Calculations on ordered Ge0.3Si0.7 [R3m] with DFT (PBE) yield a hole eff. mass (directional harmonic avg.) of 0.157 m0.
Calculations on AlMo2WN4 [Cm] (biaxially strained by +2.25% in the (001) plane) with DFT (PBE) yield an average DOS within approximately ±0.2 eV of the Fermi level of 0.375 states/eV per atom, a strain energy of 8.602 meV/atom and an average in-plane stress (tensile positive) of 4.739 GPa.
With DFT (PBE), we obtain for FeCoMn2 [Fm-3m] a net magnetic moment μ of 1.74 Bohr magnetons per atom.
Calculations on HfTi2V2N5 [R-3m] with revTPSS (remark: doubtful: it includes the strain energy of another functional's geometry) yield an E_f of -1.49 eV atom⁻¹.
With DFT (PBEsol), we obtain for delta-MoN [P63mc] (-3% uniaxial strain along [0001]) a mean ε_trans of 1.080 %.
Calculations on GaAl3N4 [P-43m] (at 8 GPa) with CHGNet 0.3.0 (machine-learned potential) yield a mean atomic volume of 10.5 Å3/atom.
With HSEsol, we obtain for OsRu3As8 [C2/m] (remark: doubtful: the step to a band edge, which was taken from another method's bands, may not hold here) a calculated E_g^dir of 1.588 eV.
When unstrained ZnSe0.5Te0.5 (alloy, F-43m) is measured, the band gap is 2.12 eV. Calculations on ordered ZnSe0.5Te0.5 [R3m] (biaxially strained by +0.5% in the (0001) plane) with HSE06@PBE yield a calculated E_g^dir of 1.410 eV.
With PBE+U, we obtain for GaTlCo4O7 [P6_3/mmc] an E_f of -1.43 eV atom⁻¹.
With DFT (LDA), we obtain for MgScSe2I [I-4m2] (remark: doubtful: it includes the strain energy of another functional's geometry) an E_f of -1.27 eV atom⁻¹.
With HSE06@PBE, we obtain for ZrHfSr2O6 [P4/mmm] a calculated E_g^dir of 5.662 eV.
With MACE-MPA-0 (machine-learned potential), we obtain for SnPb2S2Se [I4mm] (under uniaxial strain of +0.5% in the [100] direction) a mean atomic volume of 27.6 Å3/atom.